Calculations on the gas-phase ion-pair formation e⁻ + GeMe(OH) → GeMe⁺ + OH⁻ + e⁻ with B2GP-PLYP-D3(BJ)//ωB97X-D3(BJ) (remark: not checked against measurements) yield a thermodynamic energy threshold E_thr at 0 K of 9.62 eV.
Calculations on the gas-phase ion-pair formation e⁻ + HfBr(NMe2) → HfBr⁺ + NMe2⁻ + e⁻ with B2GP-PLYP-D3(BJ)//ωB97X-D3(BJ) (remark: not checked against measurements; the spin-orbit correction may lower a closed shell slightly too much) yield a thermodynamic energy threshold E_thr at 0 K of 10.69 eV.
With r²SCAN-D4//ωB97X-D3(BJ), we obtain for the gas-phase dissociative ionization e⁻ + TiCp(OMe)3 → TiCp(OMe)2 + OCH3⁺ (rearranged) + 2 e⁻ (remark: not checked against measurements) a thermodynamic energy threshold E_thr at 0 K of 11.07 eV.
Calculations on the gas-phase ion-pair formation e⁻ + InCl3(py) → InCl2(py)⁺ + Cl⁻ + e⁻ (py: pyridine) with B2GP-PLYP-D3(BJ)//ωB97X-D3(BJ) (remark: not checked against measurements) yield a thermodynamic energy threshold E_thr at 0 K of 6.93 eV.
With B2GP-PLYP-D3(BJ)//ωB97X-D3(BJ), we obtain for the gas-phase dissociative ionization e⁻ + TeMe(NHMe) → TeMe⁺ + NHMe + 2 e⁻ (remark: not checked against measurements) a thermodynamic energy threshold E_thr at 0 K of 10.22 eV.
With PBE0-D3(BJ)//ωB97X-D3(BJ), we obtain for the gas-phase dissociative electron attachment e⁻ + WClBr → WCl⁻ + Br (remark: not checked against measurements; includes a large, rough spin-orbit shift; a ground state's spin is unsure) a thermodynamic energy threshold E_thr at 0 K of 2.54 eV.
Calculations on the gas-phase dissociative ionization e⁻ + RuOF → RuO⁺ + F + 2 e⁻ with ωB97M-V//ωB97X-D3(BJ) (remark: not checked against measurements; a ground state's spin is unsure) yield a thermodynamic energy threshold E_thr at 0 K of 13.13 eV.
With B2GP-PLYP-D3(BJ)//ωB97X-D3(BJ), we obtain for the gas-phase ion-pair formation e⁻ + SiCl2(NMe3) → SiCl2⁻ + NMe3⁺ + e⁻ (remark: not checked against measurements) a thermodynamic energy threshold E_thr at 0 K of 7.75 eV.
With B2GP-PLYP-D3(BJ)//ωB97X-D3(BJ), we obtain for the dissociative attachment process e + PtI2 → I⁻ + PtI in the gas phase (remark: not checked against measurements) a thermodynamic energy threshold E_thr at 0 K of -0.31 eV.
With ωB97M-V//ωB97X-D3(BJ), we obtain for dissociative electron attachment to gas-phase TaCl2Br2 yielding TaClBr2⁻ + Cl (remark: not checked against measurements) a thermodynamic energy threshold E_thr at 0 K of 2.84 eV.
Calculations on Cl⁺ fragment ion production via e⁻ + RuOCl → RuO + Cl⁺ + 2e⁻ in the gas phase with r²SCAN-D4//ωB97X-D3(BJ) (remark: not checked against measurements; a ground state's spin is unsure) yield a thermodynamic energy threshold E_thr at 0 K of 16.75 eV.
With PBE0-D3(BJ)//ωB97X-D3(BJ), we obtain for the gas-phase dissociative ionization e⁻ + guan → (CH3)2NCNCH(CH3)2⁺ + NiPr + 2 e⁻ (parent molecule: the neutral radical of the N,N'-diisopropyl-2-dimethylamidoguanidinato ligand) (remark: not checked against measurements) a thermodynamic energy threshold E_thr at 0 K of 8.66 eV.